First-principles data

LDA predicts that a (112̄0) surface slab of CaBa₄Te₅ (t_film ≈ 10 Å, surface ∥ parent {110}_cubic) has an ionization potential of 4.03 eV.
HSE06 predicts that a neutral Te-on-Se antisite (site 2 of 4) in a sheet of Hf2PtSe4Te2 (27-atom cell) has an ionization potential of 5.12 eV.
SCAN+rVV10 predicts that a Hg_Zn center in ZnAu₇ [#225] (1 out of 4) has a density of electronic states g(E) within roughly 0.4 eV on either side of the Fermi level of 0.305 states/eV per atom.
r²SCAN+D3(BJ) predicts that a Sn_Bi center in Bi₂SrO₄ [#166] (1 out of 8) (remark: doubtful: the moment doesn't fit the electron count, so bands are partly filled on this k-mesh) has a total magnetic moment per cell of 0.556 Bohr magnetons and a highest spin moment of any atom of 0.044 Bohr magnetons.
HISS gives a (112̄0)-oriented AlTa₂Zr₃C₂ surface [#156] (thickness t = 4.7 Å) (remark: doubtful: it includes the strain energy of another functional's geometry) a surface formation energy of 2.54 J/m².
HSE06 predicts that an Ir_Co center (8-fold site) in Co₃Fe₂ [#139] (1 out of 15) has a density of electronic states g(E) within roughly 0.4 eV on either side of the Fermi level of 0.232 states/eV per atom, a spin polarization ratio near the Fermi energy of -4.15 %, a total magnetic moment per cell of 57.87 Bohr magnetons and a highest spin moment of any atom of 3.264 Bohr magnetons.
PBEsol gives a (110) surface slab of Ga₂Cs₂As₂O (~8 Å thick, indexed on the ordered crystal's axes) an ionization potential of 3.11 eV.
SevenNet-0 (machine-learned potential) gives Al₅Cu₂Co₂Ir [#12] a formation enthalpy of -0.46 eV per atom.
HSE06 gives a (001)-oriented SnVTi surface [#139] (thickness t = 14.3 Å) a theoretical E_gap of 0.00 eV.
r2SCAN gives a Li_Cu center in CuPtCoTi [#47] (1 out of 8) a density of electronic states g(E) within roughly 0.4 eV on either side of the Fermi level of 0.372 states/eV per atom.
HISS+SOC gives a (010)-oriented Al₂Ga₃As₃Sb₂ surface [#8] (thickness t = 6.2 Å) a theoretical direct gap Eg,dir of 1.267 eV.
PBEsol predicts that a (100) film of RbO2 (about 10 Å thick) has a density of electronic states g(E) within roughly 0.2 eV on either side of the Fermi level of 1.973 states/eV per atom.